DFT results

ωB97M-V//ωB97X-D3(BJ) gives the gas-phase dissociative ionization e⁻ + ZnMe(NEt2) → ZnMe + NEt2⁺ (rearranged) + 2 e⁻ (remark: not checked against measurements) a thermochemical threshold energy at 0 K of 8.15 eV.
r2SCAN-D4//ωB97X-D3(BJ) gives the gas-phase dissociative ionization e⁻ + ZrCl2I → ZrCl2⁺ + I + 2 e⁻ (remark: not checked against measurements) a thermochemical threshold energy at 0 K of 11.00 eV.
PBE0-D3(BJ)//ωB97X-D3(BJ) predicts that the gas-phase ion-pair formation e⁻ + SiMe2Br → SiMeBr⁺ + CH3⁻ + e⁻ (remark: not checked against measurements) has a thermochemical threshold energy at 0 K of 10.90 eV.
B2GP-PLYP-D3(BJ)//ωB97X-D3(BJ) gives the gas-phase dissociative electron attachment e⁻ + ZnEt2(NH3) → ZnEt(NH3)⁻ (as loosely held pieces) + C2H5 (remark: not checked against measurements) a thermochemical threshold energy at 0 K of 2.12 eV.